Task: estimate the DFT-r2SCAN result for Bi₃La₅ (P6₃/mcm, No. 193).
Answer: bulk modulus 52 GPa

Task: estimate the DFT-r2SCAN result for the (10-1) surface of Nb2S3 (P21/m).
Answer: vacuum work function 4.8 eV